Computed values

| crystal | space group | functional | result |
|---|---|---|---|
| Au2Fr2P2Se6 | C2/m, no. 12 | r²SCAN+rVV10 | field gradient Vzz (Fr) 11.3 ×10²¹ V/m²; field gradient's asymmetry (Fr) 0.29; field gradient Vzz (P) -1.63 ×10²¹ V/m²; field gradient's asymmetry (P) 0.31 |
| vacancy-ordered double perovskite TiRb2I6 | - | r²SCAN+rVV10 | volume 39.8 Å³ per atom |
| PtIrCa6Sr2 | Fm-3m, no. 225 | r²SCAN | mean Bader basin volume (Sr) 41.3 Å³; mean Bader basin volume (Ca) 21.9 Å³; mean Bader basin volume (Ir) 81.4 Å³; mean Bader basin volume (Pt) 72.0 Å³ |
| Ga4Au3CuSr2 | P-4m2, no. 115 | r²SCAN | electrons per atom (filled shells, Ga 4p) 2.5; band centre from the Fermi level (filled shells, Ga 4p) -2.87 eV |